Computed values

Calculations on SrSc2O4 [Fd-3m] with r2SCAN+D3(BJ) yield a static dielectric constant of 18.5.
With r2SCAN, we obtain for Lu$_{2}$Pb$_{2}$O$_{7}$ [Fd-3m] (at the lattice parameters of Lu$_{2}$Sn$_{2}$O$_{7}$) a static dielectric constant of 16.3.
Calculations on AlPTe3Se [P1] with r2SCAN (remark: doubtful) yield a static dielectric constant of 11.5.
Calculations on CdZn$_{4}$S$_{3}$Se$_{2}$ [R3m] (at the lattice parameters of MgZn$_{4}$S$_{3}$Se$_{2}$) with r2SCAN yield a static dielectric constant of 8.8.
Calculations on LaCoPoO6 [P312] (+4.5% biaxial strain in the (0001) plane, other dimensions held) with r2SCAN (remark: doubtful) yield a static dielectric constant of 20.9.
With PBEsol, we obtain for CdCN2 [R-3m] (-1% biaxial strain in the (0001) plane) a static dielectric constant of 11.8.
Calculations on CdHe$_{2}$TiF$_{6}$ [Fm-3m] with r2SCAN+D3(BJ) yield a static dielectric constant of 6.4.
With PBEsol, we obtain for chalcopyrite ZnGeN$_{2}$ a static dielectric constant of 10.7.
With r2SCAN, we obtain for MgBe$_{2}$S$_{3}$ [Cc] a static dielectric constant of 7.3.
Calculations on RbAg$_{2}$RhF$_{6}$ [R-3] ((11-20) in-plane biaxial strain of +1.6%, no out-of-plane cell relaxation) with r2SCAN yield a static dielectric constant of 6.3.
With PBEsol, we obtain for Ca$_{2}$HgF$_{6}$ [Immm] (-2.4% isotropic strain within the (001) plane) a static dielectric constant of 8.7.
Calculations on KScC2O6 [R-3, rhombohedral] with PBEsol yield a static dielectric constant of 8.5.
With r2SCAN, we obtain for MgSnBr$_{6}$ [R-3] (-1.5% isotropic strain within the (0001) plane) a static dielectric constant of 11.0.
Calculations on Ba$_{2}$BeN$_{2}$ [I4/mmm] (uniaxial strain ε = +1.5% along [100]) with PBEsol (remark: doubtful) yield a static dielectric constant of 48.4.
With LDA, we obtain for Rb$_{3}$TeH [Pm-3m] a static dielectric constant of 10.6.
With r2SCAN, we obtain for CsRbNa$_{2}$Ti$_{2}$O$_{6}$ [Amm2] (uniaxial strain ε = +1.2% along [100]) a static dielectric constant of 10.8.
Calculations on KRb3Pt2H4 [P-4m2] (-2.4% uniaxial strain along [100]) with r2SCAN yield a static dielectric constant of 6.4.
With PBEsol, we obtain for CsBaIrH$_{6}$ [F-43m] a static dielectric constant of 10.2.
With PBEsol, we obtain for Ru$_{3}$As$_{2}$P$_{10}$ [P1] (remark: doubtful) a static dielectric constant of 22.9.
With r2SCAN, we obtain for Y$_{3}$ScO$_{6}$ [R-3] (uniaxial strain ε = +2% along [11-20]) a static dielectric constant of 13.5.
Calculations on ZnCdTe$_{2}$ [Pmc2$_{1}$] with LDA+U (remark: doubtful) yield a static dielectric constant of 11.0.
Calculations on ZnAl$_{2}$HfN$_{4}$ [I-42m] with PBEsol yield a static dielectric constant of 10.3.
With r2SCAN+D3(BJ)-ATM, we obtain for SrCaTi$_{2}$O$_{6}$ [R3] a static dielectric constant of 16.9. When Sr0.5Ca0.5TiO3 (alloy) is measured, the static permittivity is 236 (ceramic, at 1.2 GHz).
Calculations on Ga$_{2}$SiS [I-42d] (uniaxial strain ε = +2% along [100]) with r2SCAN+D4 yield a static dielectric constant of 13.9.